Simulation summary

* Ge, substitutional Pd impurity (Pd_Ge), neutral, 1e20 defects/cm³: PBEsol (partly with r²SCAN force constants) + T-matrix and Boltzmann transport (remark: the same calculation in r2SCAN missed its lab check; the change in the bonds probably reaches beyond the atoms calculated; rough, as its electronic state depends on the k-points; the host's gap nearly or wholly closes in this functional; rough, as an atom is too loosely held to be harmonic; the force constants are rough) mean phonon scattering rate at 0.5 THz due solely to defect-induced IFC changes 91 ns⁻¹, mean phonon scattering rate at 1 THz due solely to defect-induced IFC changes 61 ns⁻¹, mean phonon scattering rate at 1.5 THz due solely to defect-induced IFC changes 27 ns⁻¹, mean phonon scattering rate at 2 THz due solely to defect-induced IFC changes 62 ns⁻¹, mean phonon scattering rate at 3 THz due solely to defect-induced IFC changes 76 ns⁻¹, mean phonon scattering rate at 4 THz due solely to defect-induced IFC changes 11 ns⁻¹
* GaN, substitutional As on the N site (As_N), neutral, 1e20 defects/cm³: PBEsol (partly with r²SCAN force constants) + T-matrix and Boltzmann transport (remark: the same calculation in r2SCAN missed its lab check) mean phonon scattering rate at 1 THz due solely to defect-induced IFC changes 0.041 ns⁻¹, mean phonon scattering rate at 1.5 THz due solely to defect-induced IFC changes 0.23 ns⁻¹, mean phonon scattering rate at 2 THz due solely to defect-induced IFC changes 0.92 ns⁻¹, mean phonon scattering rate at 3 THz due solely to defect-induced IFC changes 11 ns⁻¹, mean phonon scattering rate at 4 THz due solely to defect-induced IFC changes 80 ns⁻¹, mean phonon scattering rate at 6 THz due solely to defect-induced IFC changes 48 ns⁻¹
* corundum (Al₂O₃), Zn interstitial (Znᵢ), charge +2, no free-carrier scattering, 1e20 defects/cm³: PBEsol (partly with r²SCAN force constants) + T-matrix and Boltzmann transport (remark: the same calculation in r2SCAN missed its lab check on dopants that give free carriers; the defect's scattering is probably a little low) mean phonon scattering rate at 2 THz due solely to defect-induced IFC changes 1.2 ns⁻¹, mean phonon scattering rate at 3 THz due solely to defect-induced IFC changes 6.2 ns⁻¹, mean phonon scattering rate at 4 THz due solely to defect-induced IFC changes 21 ns⁻¹, mean phonon scattering rate at 6 THz due solely to defect-induced IFC changes 170 ns⁻¹, mean phonon scattering rate at 8 THz due solely to defect-induced IFC changes 180 ns⁻¹, mean phonon scattering rate at 12 THz due solely to defect-induced IFC changes 200 ns⁻¹
* GaP, substitutional C on the P site (C_P), charge -1, no free-carrier scattering, 1e20 defects/cm³: r²SCAN + T-matrix and Boltzmann transport (remark: this method missed its lab check on dopants that give free carriers; the defect's scattering is probably a little low) mean phonon scattering rate at 0.5 THz due solely to defect-induced IFC changes 0.00081 ns⁻¹, mean phonon scattering rate at 1 THz due solely to defect-induced IFC changes 0.022 ns⁻¹, mean phonon scattering rate at 1.5 THz due solely to defect-induced IFC changes 0.20 ns⁻¹, mean phonon scattering rate at 2 THz due solely to defect-induced IFC changes 1.3 ns⁻¹, mean phonon scattering rate at 3 THz due solely to defect-induced IFC changes 21 ns⁻¹
* c-BP, Si interstitial (Siᵢ), charge +2, no free-carrier scattering, 1e20 defects/cm³: r²SCAN + T-matrix and Boltzmann transport (remark: this method missed its lab check on dopants that give free carriers) mean phonon scattering rate at 1.5 THz due solely to defect-induced IFC changes 0.072 ns⁻¹, mean phonon scattering rate at 2 THz due solely to defect-induced IFC changes 0.23 ns⁻¹, mean phonon scattering rate at 3 THz due solely to defect-induced IFC changes 1.3 ns⁻¹, mean phonon scattering rate at 4 THz due solely to defect-induced IFC changes 4.7 ns⁻¹, mean phonon scattering rate at 6 THz due solely to defect-induced IFC changes 42 ns⁻¹, mean phonon scattering rate at 8 THz due solely to defect-induced IFC changes 110 ns⁻¹
* bixbyite In₂O₃ (Ia-3), substitutional Mo on the In site (Mo_In), C2-symmetric In site, charge +3, no free-carrier scattering, 1e20 defects/cm³: HSE06 (partly with r²SCAN force constants) + T-matrix and Boltzmann transport (remark: the same calculation in r2SCAN missed its lab check on dopants that give free carriers; the defect's scattering is probably a little low) mean phonon scattering rate at 0.5 THz due solely to defect-induced IFC changes 0.092 ns⁻¹, mean phonon scattering rate at 1 THz due solely to defect-induced IFC changes 1.4 ns⁻¹, mean phonon scattering rate at 1.5 THz due solely to defect-induced IFC changes 6.8 ns⁻¹, mean phonon scattering rate at 2 THz due solely to defect-induced IFC changes 25 ns⁻¹, mean phonon scattering rate at 3 THz due solely to defect-induced IFC changes 130 ns⁻¹, mean phonon scattering rate at 4 THz due solely to defect-induced IFC changes 130 ns⁻¹
* ZnInGaO₄ (R3m), substitutional Fe on the Zn site (Fe_Zn), ordered model, charge +2, 4 unpaired electrons, no free-carrier scattering, 1e20 defects/cm³: r²SCAN + T-matrix and Boltzmann transport (remark: this method missed its lab check on dopants that give free carriers; the defect's scattering is probably a little low; leaves out scattering by the defect's spin or reorientation; the real, disordered material conducts heat much less well) mean phonon scattering rate at 0.5 THz due solely to defect-induced IFC changes 0.029 ns⁻¹, mean phonon scattering rate at 1 THz due solely to defect-induced IFC changes 0.39 ns⁻¹, mean phonon scattering rate at 1.5 THz due solely to defect-induced IFC changes 2.5 ns⁻¹, mean phonon scattering rate at 2 THz due solely to defect-induced IFC changes 34 ns⁻¹, mean phonon scattering rate at 3 THz due solely to defect-induced IFC changes 50 ns⁻¹, mean phonon scattering rate at 4 THz due solely to defect-induced IFC changes 49 ns⁻¹
* zincblende SiC, substitutional Mn on the Si site (Mn_Si), charge +1, 2 unpaired electrons, no free-carrier scattering, 1e20 defects/cm³: r²SCAN + T-matrix and Boltzmann transport (remark: this method missed its lab check on dopants that give free carriers; the defect's scattering is probably a little low; leaves out scattering by the defect's spin or reorientation) mean phonon scattering rate at 2 THz due solely to defect-induced IFC changes 0.064 ns⁻¹, mean phonon scattering rate at 3 THz due solely to defect-induced IFC changes 0.34 ns⁻¹, mean phonon scattering rate at 4 THz due solely to defect-induced IFC changes 1.1 ns⁻¹, mean phonon scattering rate at 6 THz due solely to defect-induced IFC changes 5.8 ns⁻¹, mean phonon scattering rate at 8 THz due solely to defect-induced IFC changes 34 ns⁻¹, mean phonon scattering rate at 12 THz due solely to defect-induced IFC changes 42 ns⁻¹
* zincblende GeSi, substitutional Ru on the Ge site (Ru_Ge), ordered model, neutral, 1e20 defects/cm³: HSE06 (partly with r²SCAN force constants) + T-matrix and Boltzmann transport (remark: the same calculation in r2SCAN missed its lab check; from a small supercell, whose images affect the defect strongly; the real, disordered material conducts heat much less well) mean phonon scattering rate at 0.5 THz due solely to defect-induced IFC changes 0.0043 ns⁻¹, mean phonon scattering rate at 1 THz due solely to defect-induced IFC changes 0.065 ns⁻¹, mean phonon scattering rate at 1.5 THz due solely to defect-induced IFC changes 0.32 ns⁻¹, mean phonon scattering rate at 2 THz due solely to defect-induced IFC changes 1.3 ns⁻¹, mean phonon scattering rate at 3 THz due solely to defect-induced IFC changes 37 ns⁻¹, mean phonon scattering rate at 4 THz due solely to defect-induced IFC changes 35 ns⁻¹
* AlN, Zn interstitial (Znᵢ), charge +2, no free-carrier scattering, 1e20 defects/cm³: PBEsol (partly with r²SCAN force constants) + T-matrix and Boltzmann transport (remark: the same calculation in r2SCAN missed its lab check on dopants that give free carriers; the defect's scattering is probably a little low) mean phonon scattering rate at 2 THz due solely to defect-induced IFC changes 0.47 ns⁻¹, mean phonon scattering rate at 3 THz due solely to defect-induced IFC changes 4.5 ns⁻¹, mean phonon scattering rate at 4 THz due solely to defect-induced IFC changes 44 ns⁻¹, mean phonon scattering rate at 6 THz due solely to defect-induced IFC changes 86 ns⁻¹, mean phonon scattering rate at 8 THz due solely to defect-induced IFC changes 150 ns⁻¹, mean phonon scattering rate at 12 THz due solely to defect-induced IFC changes 190 ns⁻¹
* zinc-blende AlAs (F-43m), Si on As's site, charge -1, no free-carrier scattering, 1e20 defects/cm³: HSE06 (partly with r²SCAN force constants) + T-matrix and Boltzmann transport (remark: the same calculation in r2SCAN missed its lab check on dopants that give free carriers; the defect's scattering is probably a little low) mean phonon scattering rate at 0.5 THz due solely to defect-induced IFC changes 0.0014 ns⁻¹, mean phonon scattering rate at 1 THz due solely to defect-induced IFC changes 0.025 ns⁻¹, mean phonon scattering rate at 1.5 THz due solely to defect-induced IFC changes 0.14 ns⁻¹, mean phonon scattering rate at 2 THz due solely to defect-induced IFC changes 0.68 ns⁻¹, mean phonon scattering rate at 3 THz due solely to defect-induced IFC changes 15 ns⁻¹, mean phonon scattering rate at 4 THz due solely to defect-induced IFC changes 11 ns⁻¹
* C (Fd-3m), Pt on C's site, charge +2, no free-carrier scattering, 1e20 defects/cm³: PBEsol (partly with r²SCAN force constants) + T-matrix and Boltzmann transport (remark: the same calculation in r2SCAN missed its lab check on dopants that give free carriers; from a small supercell, whose images affect the defect strongly) mean phonon scattering rate at 4 THz due solely to defect-induced IFC changes 0.18 ns⁻¹, mean phonon scattering rate at 6 THz due solely to defect-induced IFC changes 0.98 ns⁻¹, mean phonon scattering rate at 8 THz due solely to defect-induced IFC changes 3.6 ns⁻¹, mean phonon scattering rate at 12 THz due solely to defect-induced IFC changes 57 ns⁻¹, mean phonon scattering rate at 16 THz due solely to defect-induced IFC changes 150 ns⁻¹, mean phonon scattering rate at 24 THz due solely to defect-induced IFC changes 93 ns⁻¹